According to r²SCAN, In₄Al₃Sb₆As [No. 160] has a density of 5.033 g/cm3, a mean distance to the closest neighbouring atom of 2.718 Å, an a-axis lattice constant of 4.472 Å, a length of lattice vector c of 76.89 Å and an average distance from the Sb site to its 4 nearest neighbors of 2.758 Å.
According to r²SCAN, L21 ScCu₂In (ε_biax = +2% in the (001) plane) has a density of 7.274 g/cm3, a mean distance to the closest neighbouring atom of 2.772 Å, a smallest first-neighbour distance of indium of 2.772 Å, a d_max from In to its first coordination shell of 2.772 Å and a strain perpendicular to the (001) plane of -2.203 %.
At the r²SCAN level, MgYAlPb₂ [No. 156] shows a density of 6.765 g/cm3, a mean distance to the closest neighbouring atom of 2.907 Å, an a-axis lattice constant of 4.609 Å, a length of lattice vector c of 7.399 Å and an average distance from the Pb site to its 7 nearest neighbors of 2.998 Å.
At the r²SCAN level, TiPt₃ [No. 139] shows a density of 17.39 g/cm3, a mean distance to the closest neighbouring atom of 2.757 Å, an a-axis lattice constant of 3.900 Å, a length of lattice vector c of 7.952 Å and an average distance from the Pt site to its 12 nearest neighbors of 2.776 Å.
According to r²SCAN, IrRe₃ [No. 221] has a density of 21.48 g/cm3, a mean distance to the closest neighbouring atom of 2.738 Å, an a-axis lattice constant of 3.872 Å and an average distance from the Re site to its 12 nearest neighbors of 2.738 Å.
According to r²SCAN, La₆CuNi₃ [No. 38] has a density of 6.786 g/cm3, a mean distance to the closest neighbouring atom of 2.966 Å, an a-axis lattice constant of 5.043 Å, a lattice constant b of 5.087 Å, a length of lattice vector c of 20.47 Å and an average distance between Cu and its 8 nearest neighbours of 3.089 Å.
According to r²SCAN, CaAu₂AlS₄ [No. 121] has a density of 5.937 g/cm3, a mean distance to the closest neighbouring atom of 2.407 Å, an a-axis lattice constant of 6.818 Å, a length of lattice vector c of 7.090 Å and an average distance from the Au site to its 4 nearest neighbors of 2.516 Å.
At the r²SCAN level, CoNiIr₄ [No. 123] shows a density of 18.70 g/cm3, a mean distance to the closest neighbouring atom of 2.601 Å, an a-axis lattice constant of 2.688 Å, a length of lattice vector c of 10.90 Å and an average distance from the Ir site to its 12 nearest neighbors of 2.658 Å.
According to r²SCAN, La₃Bi₂S [No. 71] has a density of 7.244 g/cm3, a mean distance to the closest neighbouring atom of 3.155 Å, an a-axis lattice constant of 4.519 Å, a lattice constant b of 6.470 Å, a length of lattice vector c of 13.59 Å and an average distance from the S site to its 6 nearest neighbors of 3.124 Å.
At the rVV10 level, germanium dibromide [No. 19] (remark: doubtful) shows a density of 4.236 g/cm3 and a length of lattice vector c of 8.221 Å.
At the r²SCAN level, Al₆GaSb₃As₄ [No. 160] shows a density of 4.154 g/cm3, a mean distance to the closest neighbouring atom of 2.512 Å, an a-axis lattice constant of 4.167 Å, a length of lattice vector c of 71.53 Å and an average distance from the Sb site to its 4 nearest neighbors of 2.617 Å.
At the r²SCAN level, SbNO [Cc] shows a density of 4.177 g/cm3, a mean distance to the closest neighbouring atom of 1.937 Å, an a-axis lattice constant of 7.786 Å, a lattice constant b of 7.844 Å, a length of lattice vector c of 5.259 Å and an angle β between the conventional lattice vectors a and c of 131.3 degrees.
At the PBEsol level, CsKZrF6 [P312] shows a density of 3.031 g/cm3, a mean distance to the closest neighbouring atom of 2.194 Å, an a-axis lattice constant of 6.405 Å and an average distance from the K site to its 6 nearest neighbors of 2.618 Å.
According to r²SCAN, BaGaBi [No. 156] has a density of 6.766 g/cm3, a mean distance to the closest neighbouring atom of 3.053 Å, an a-axis lattice constant of 4.697 Å, a length of lattice vector c of 5.345 Å and an average distance from the Bi site to its 3 nearest neighbors of 2.929 Å.
At the PBEsol level, CaH4O2BrCl [Cm] shows a density of 2.021 g/cm3, a mean distance to the closest neighbouring atom of 1.406 Å, an a-axis lattice constant of 9.400 Å, a lattice constant b of 8.902 Å, a length of lattice vector c of 4.138 Å and an angle β between the conventional lattice vectors a and c of 114.7 degrees.
According to r²SCAN, Sr₂Li₂MgO₂Se₂ [No. 139] has a density of 4.270 g/cm3, a mean distance to the closest neighbouring atom of 2.393 Å, an a-axis lattice constant of 4.088 Å, a length of lattice vector c of 18.77 Å and an average distance from the Li site to its 4 nearest neighbors of 2.555 Å.